crystal; space group; system; method; result
aluminum nitride (AlN); -; substitutional Ca on the Al site neighboring substitutional B on the Al site, charge 0, Cs symmetry; r2SCAN; "d_min(B–N) at the defect 1.438 Å; total magnetic moment (spin contribution) 1 μ_B"
boron nitride (BN); F-43m, cubic; B interstitial, charge 0, C2v symmetry; RPBE at r2SCAN's lattice; length of the defect's B-N bond 1.283 Å